r2SCAN meta-GGA predicts that a (210)-oriented surface of cubic antiperovskite Mg$_{3}$SbN has a surface energy σ of 1.11 J/m².

r²SCAN+rVV10 gives a (152)-oriented surface of ordered CdSe$_{0.8}$S$_{0.2}$ in No. 44 a surface energy σ of 0.49 J/m².

HSE06 hybrid DFT gives Ag2HgSnTe2Se2 in C2 (carriers: electrons) a smallest HSE06 direct gap between the first and second conduction bands near the band edge (up to 5 eV) of 2.02 eV.

r2SCAN meta-GGA gives Pt$_{2}$AuPb$_{4}$ in No. 166 a theoretical band gap of 0.00 eV.

r²SCAN+rVV10, from the optical spectrum gives Heusler ScCu$_{2}$In a Drude plasma frequency of 4.97 eV.

Eliashberg theory (on r²SCAN's linear response, with PBEsol's spin-orbit correction) gives Ta5W in C2/m a clean-limit coherence length (r2SCAN, with any SOC correction) of 106 nm, an electron–phonon coupling constant times mean square phonon energy of 161 meV² and a logarithmic average phonon frequency ω$_{log}$ in r2SCAN, including any spin-orbit correction of 13.3 meV.

r²SCANh predicts that wurtz-stannite Cu$_{2}$MgSiS$_{4}$ has an electronic dielectric constant of 5.57, a lowest zone-centre optical mode frequency of 62 1/cm and a highest phonon frequency at Γ with the non-analytical term correction of 560 1/cm.

r²SCAN+U predicts that Zn$_{2}$VO$_{4}$ in No. 74 has a max. atomic moment of 0.80 Bohr magnetons, a μ$_{0M}$ of 0.00 T and an energy of the lowest non-ferromagnetic order relative to the ferromagnetic state of -7 meV per magnetic atom.

r2SCAN meta-GGA gives a (100)-oriented surface of Ti$_{2}$PtGa in No. 139 a surface energy σ of 1.72 J/m².

r2SCAN meta-GGA predicts that Ba$_{2}$ZnTeO$_{6}$ in No. 12 (temperature: 300) has a κ$_{L}$ along the highest-κ direction at 300 K (r2SCAN, BTE) of 1.42 W/m-K, an average lattice thermal conductivity κ$_{L}$ at 300 K without isotope scattering (Boltzmann transport equation, r2SCAN) of 1.30 W/m-K, a r2SCAN BTE 4ph share of heat-carrying phonon scattering at T = 300 K of 25.7 %, a cutoff MFP giving half of the total lattice thermal conductivity at 300 K by the BTE with the r2SCAN meta-GGA of 5.5 nm, a r2SCAN-BTE κ$_{l}$ ∥ a at 300 K of 1.31 W/m-K and a lattice thermal conductivity along the b axis at 300 K (BTE, r2SCAN) of 1.42 W/m-K.

r2SCAN meta-GGA gives SrHgBr4 in I41/a a cell volume per atom of 32.6 Å³ per atom.

r²SCANh gives BaSc2(TeO3)4 in P-1 a magnetization M of 0.00 μ_B/atom.